Computed values

* copper [Fm-3m], pair of substitutional Al and Mn atoms on the Cu sublattice, periodic simulation cell of 108 sites: PBEsol on rescaled r2SCAN geometries (remark: the same calculation in r2SCAN missed its lab check on indium's pairs in Cu and Ag) binding energy of the lowest-energy configuration found (positive = attractive) 0.020 eV
* one Pt atom on free-standing pristine monolayer GaS: HSE06+rVV10 on r2SCAN+rVV10 geometries (remark: the same calculation in r2SCAN+rVV10 missed its lab check) E_bind at the most favourable binding site, free-atom reference, positive when bound 5.06 eV, saddle-point energy for permeation relative to the free atom -2.38 eV
* one Nb atom on free-standing monolayer 1T-PtSe2 with one Se vacancy in the upper face: HSE06+rVV10 on r2SCAN+rVV10 geometries (remark: the same calculation in r2SCAN+rVV10 missed its lab check; a lower state that displaces an atom of the sheet isn't counted) E_bind at the most favourable binding site, free-atom reference, positive when bound 6.50 eV
* one Au atom on free-standing graphene with a four-atom hole (one C and its three neighbours) whose 6 rim atoms each carry one H: rev-vdW-DF2 on r2SCAN+rVV10 geometries (remark: the same calculation in r2SCAN+rVV10 missed its lab check) E_bind at the most favourable binding site, free-atom reference, positive when bound 1.37 eV, energy at the most stable site relative to an adatom on the pristine sheet -1.00 eV
* one Cr atom on a free-standing 1H-MoS2 sheet with an O impurity on one S site of the upper surface: RPBE on r2SCAN+rVV10 geometries (remark: the same calculation in r2SCAN+rVV10 missed its lab check) E_bind at the most favourable binding site, free-atom reference, positive when bound 0.93 eV, energy at the most stable site relative to an adatom on the pristine sheet -0.09 eV
* one Ag atom on free-standing monolayer h-BN with a four-atom hole (one N and its three neighbours) whose 6 rim atoms each carry one H: r2SCAN+rVV10 (remark: this method missed its lab check) E_bind at the most favourable binding site, free-atom reference, positive when bound 0.39 eV, saddle-point energy for permeation relative to the free atom 0.78 eV, energy relative to bulk Ag at its deepest site 2.78 eV, saddle-point energy for Ag permeation through the sheet, relative to bulk Ag 3.94 eV, energy at the most stable site relative to an adatom on the pristine sheet -0.09 eV, transition-state energy for passing through the sheet, relative to an adatom on the pristine sheet 1.07 eV
* one O atom on free-standing pristine monolayer 1H-MoS2: rev-vdW-DF2 on r2SCAN+rVV10 geometries (remark: barely checked against measurements) atomic binding energy at the strongest binding site (free-atom reference, exothermic positive) 3.62 eV, energy relative to ½ O2 (at its deepest site) -0.56 eV
* metallic silver [Fm-3m], pair of substitutional In and Rh atoms on the Ag sublattice, periodic simulation cell of 108 sites: r²SCAN (remark: this method missed its lab check on indium's pairs in Cu and Ag) binding energy of the lowest-energy configuration found (positive = attractive) 0.213 eV
* one Cu atom on free-standing monolayer 1H-MoTe2 with one Mo vacancy: HSE06+rVV10 on r2SCAN+rVV10 geometries (remark: the same calculation in r2SCAN+rVV10 missed its lab check) E_bind at the most favourable binding site, free-atom reference, positive when bound 4.32 eV, energy at the most stable site relative to an adatom on the pristine sheet -2.83 eV
* Pb single atom + V_S(top) in free-standing 1H-NbS2 monolayer: RPBE on rev-vdW-DF2 geometries (remark: the same calculation in r2SCAN+rVV10 missed its lab check) E_bind at the most favourable binding site, free-atom reference, positive when bound 2.91 eV, saddle-point energy for permeation relative to the free atom 2.19 eV, energy at the most stable site relative to an adatom on the pristine sheet 0.43 eV, transition-state energy for passing through the sheet, relative to an adatom on the pristine sheet 5.53 eV
* one Al adatom on freestanding monolayer h-BN with a single V_B, in-plane lattice expanded by 6% biaxially: RPBE on r2SCAN+rVV10 geometries (remark: the same calculation in r2SCAN+rVV10 missed its lab check) E_bind at the most favourable binding site, free-atom reference, positive when bound 11.07 eV, energy at the most stable site relative to an adatom on the pristine sheet -10.99 eV
* one Ru atom on free-standing graphene with a divacancy whose 4 rim atoms are replaced by N and O in turn: rev-vdW-DF2 on r2SCAN+rVV10 geometries (remark: the same calculation in r2SCAN+rVV10 missed its lab check) E_bind at the most favourable binding site, free-atom reference, positive when bound 4.12 eV, energy at the most stable site relative to an adatom on the pristine sheet -2.29 eV